Computed values

crystal; functional; remark; result
Fddd RuAl₂(101) on top of Pna2₁ ZnSiN₂(010); r2SCAN+rVV10; -; "work of separation 2.47 J/m²; shortest distance across 1.96 Å; interface dipole 0.22 eV"
Hf₀.₃Si₀.₇O₂/GaN interface; r2SCAN; a learned potential made the glass; "insulator density 3.711 g/cm³; insulator's optical permittivity 2.463"
Cmcm HfSi2(021) on F-43m AlAs(110); r2SCAN+rVV10; -; "shortest distance across 2.30 Å; interface dipole 0.64 eV"
Fm3̄m VN(100)/C2/c Nb₂O₅(100); r2SCAN+rVV10 with HSE06 band edges; this method failed a lab check: a barrier's change between two metals on one substrate; "electron barrier 0.27 eV; hole barrier 3.83 eV"
P6₃/mmc Ti(0001)/P6₃22 BaAl₂O₄(0001); r2SCAN+rVV10 with HSE06 band edges; this method failed a lab check: a barrier's change between two metals on one substrate; "electron barrier 1.20 eV; hole barrier 4.44 eV"
In3Hf on amorphous HfSiO4; r2SCAN; a learned potential made the glass; "work function of the parted electrode 4.022 eV; unrelaxed work of separation 0.446 J/m²"
Pmc2₁ ScAlN₂(110) on top of Fm3̄m Al(110); r2SCAN+rVV10; "carriers leaked into the film; this method missed its lab check"; static permittivity of the film along the normal 10.3
Hf₅Si₃ on Si(110), with interfacial P; r2SCAN with HSE06 band edges; this method failed its lab check; "electron barrier 0.16 eV; hole barrier 0.96 eV"
P42/mnm TiO2(100) on F-43m ZnSe(100); r2SCAN+rVV10 with HSE06 band edges; -; "valence offset (film less substrate) -2.77 eV; conduction offset (film less substrate) -1.74 eV"
R3m MoS₂(0001) on top of Fm3̄m ScN(100); r2SCAN+rVV10; -; "work of separation 0.52 J/m²; shortest distance across 3.03 Å; interface dipole 0.67 eV"
AlDyO₃/4H-SiC interface; dielectric-dependent PBE0; "a learned potential made the glass; 4f levels left out"; calculated insulator gap 6.302 eV
P3̄m1 La₂O₃(011̄1) on top of Fm3̄m LaN(100); r2SCAN+rVV10; -; "work of separation 0.94 J/m²; shortest distance across 2.42 Å; interface dipole -0.15 eV"
R3̄m Pt₃Te₄(0001) on top of Pnma SrZnO₂(001); r2SCAN+rVV10; this method failed a lab check: work of separation; work of separation 0.62 J/m²
β-Ga2O3/β-Al0.5In0.25Ga1.25O3 on β-Ga2O3(010); a dielectric-dependent hybrid+SOC; this method failed a lab check: barrier for holes; hole barrier from the first layer into the second -0.099 eV
crystalline Mo₃Al on an Al₂O₃ substrate, interfacial oxygen 2 nm⁻²; r2SCAN with HSE06 band edges; "a learned potential made the glass; doubtful"; hole barrier 4.154 eV
F-43m AlSb(110) on Pm-3m Mg3NF3(100); r2SCAN+rVV10; -; "work of separation 0.74 J/m²; shortest distance across 1.97 Å; interface dipole 2.06 eV"
P2₁3 CoSi(110) on top of P2/c InTaO₄(110); r2SCAN+rVV10; this method failed a lab check: work of separation; work of separation 1.46 J/m²
Fd3̄m Si(100) on top of Pm3̄m PbTiO₃(100); r2SCAN+rVV10; -; "work of separation 2.26 J/m²; shortest distance across 1.75 Å; interface dipole 1.38 eV"
I4₁/amd Mg₂NF(001) on top of I4/mmm Sr₂TiO₄(001); r2SCAN+rVV10; -; "work of separation 0.86 J/m²; shortest distance across 1.98 Å; interface dipole 1.30 eV"
Au₂Ga on AlGaAs₂(001); r2SCAN; -; interface energy 0.46 J/m²
TiRe on O-terminated diamond(100); r2SCAN; -; interface energy -4.53 J/m²
P6̄m2 LiPd(0001) on top of P3̄m1 Ge₂Sb₂Te₅(0001); r2SCAN+rVV10; -; "shortest distance across 2.63 Å; interface dipole 0.67 eV"
TaN₀.₄₅O₁.₈₂/4H-SiC interface; r2SCAN with hybrid band edges; "a learned potential made the glass; this method failed a lab check: barrier for electrons"; electron barrier -0.05 eV
P3̄m1 CaCd₂P₂(101̄1)/P2₁/m TiS₃(001) stack; r2SCAN+rVV10 with HSE06 band edges; -; "valence offset (film less substrate) 0.68 eV; conduction offset (film less substrate) 1.22 eV"